Calculated properties

Q: What does PBEsol give for Pt2Fe2NiSi2 (space group Cm) (remark: doubtful: the cell and its end members may not have kept one structure)?
A: The excess enthalpy over a mechanical mixture of C2/m Pt2Ni3Si2 and C2/m Pt2Fe3Si2 is 22.60 meV per atom.